crystal	symmetry	system	method	remark	result
orthorhombic Sr₂CdO₃	Immm, No. 71	neutral O vacancy defect (site 2 of 2), 30-atom supercell, referenced to the pure elements	SevenNet-0 (machine-learned potential)	-	formation energy 4.53 eV
orthorhombic Ru₂PtCuAl₂	Cmmm, No. 65	-	r2SCAN	-	density of states within about 0.2 eV of the Fermi level 0.781 states/eV per atom
Au2Sn2Sb	Cmc21	Si substituting for Sn (next to 3 Au and 1 Sb), 1 in 12	PBEsol	-	density of states within about 0.4 eV of the Fermi level 0.386 states/eV per atom
cubic Ti₄Ru₈Sn₃Ge	Pm3̄m, No. 221	-	PET-MAD-S 1.6 (machine-learned potential)	-	formation energy -0.68 eV/atom
TiPd2	I4/mmm	Zr substituting for Ti, 1 in 9	PBEsol	-	density of states within about 0.4 eV of the Fermi level 0.641 states/eV per atom
Cd2SeTe	Pmm2	neutral Cd vacancy (site 3 of 6), 24-atom cell	rev-vdW-DF2	doubtful: the cell, or its vacuum, may be too small for this result	calculated widest gap near the Fermi level 0.658 eV; calculated gap between filled and empty levels 0.658 eV
Mo2CoNi2Si4	P-3m1	(11-20) surface, 3.8 Å film	HSE06	-	calculated band gap 0.00 eV
tetragonal Sr₂CoMoO₆	-	La on the Sr site, sublattice concentration 1/6	HSE06	not the ground state	net spin moment of the cell 8 μB; largest spin moment on one atom 2.701 μB
monoclinic RbBr₂Cl	Cm, No. 8	-	PBEsol	doubtful	volume 40.3 Å³/atom
3R-CuAlO₂	-	Zr on the Cu site, sublattice concentration 1/16	r2SCAN+rVV10	-	substitution energy 0.70 eV
orthorhombic BaMgO₂	Pnma, No. 62	-	SevenNet-0 (machine-learned potential)	-	formation energy -2.56 eV/atom
rhombohedral Ga₃AlP₂Sb₂(112̄0)	R3m, No. 160	film 6.1 angstroms in thickness	BEEF-vdW	-	electron affinity 4.97 eV
rhombohedral Pd₂NiSn₄(112̄0)	R3̄m, No. 166	film 10.5 angstroms in thickness	HSE06	-	work function 4.53 eV
orthorhombic Mg₃Zn₂(100)	Immm, No. 71	film 8.8 angstroms in thickness	HSE03	doubtful: it includes the strain energy of another functional's geometry	surface energy 0.83 J/m2
monoclinic Cd₄ZnSeTe₄	Cm, No. 8	neutral Te vacancy defect (site 4 of 4), 30 atoms/cell	LDA	-	calculated widest gap near the Fermi level 0.518 eV; calculated gap between filled and empty levels 0.518 eV
monoclinic HfZrTi₂Te₈	C2/m, No. 12	-	r2SCAN+D3(BJ)	-	density 6.648 g/cm³; mean distance to the nearest neighbour 2.804 Å; lattice constant a 13.27 Å; lattice constant b 7.760 Å; lattice constant c 9.445 Å; β of the conventional cell 134.6 °
rhombohedral BaSrCuGe(112̄0)	R3m, No. 160	film 8.6 angstroms in thickness	r2SCAN	-	surface energy 0.60 J/m2
NaAgV2O4F4	P2/c	neutral Ag vacancy, 48-atom cell, from the pure elements	r2SCAN	-	formation energy 1.71 eV
tetragonal Nb₂Ge	I4/mcm, No. 140	Hf on the Nb site, sublattice concentration 1/16	rev-vdW-DF2	doubtful: it includes the strain energy of another functional's geometry	substitution energy -0.52 eV
tetragonal MgZrGa₂	P4/mmm, No. 123	neutral Mg-on-Ga antisite defect, 32 atoms/cell	r2SCAN	-	density of states within about 0.4 eV of the Fermi level 0.292 states/eV per atom
monoclinic Sn₂TeSe₆	C2/m, No. 12	two-dimensional (2D) nanosheet, layer count 1	HSE06+D3	-	cleavage energy 0.21 J/m2
Ni3Ge2	R-3m	(0001) surface, 12.2 Å film	LDA	-	density of states within about 0.2 eV of the Fermi level 0.617 states/eV per atom
monoclinic CdHg₂S₃	Cc, No. 9	Br on the S site (site 3 of 3), sublattice concentration 1/18	HSE06	doubtful: it includes the strain energy of another functional's geometry	substitution energy 0.18 eV
hexagonal U₃Fe₂PtGa₃	P6̄, No. 174	-	PBEsol	doubtful	density 13.68 g/cm³; mean distance to the nearest neighbour 2.595 Å; lattice constant a 6.560 Å; lattice constant c 4.007 Å; mean distance from Pt to its 9 nearest neighbours 2.810 Å; mean distance from Fe to its 9 nearest neighbours 2.627 Å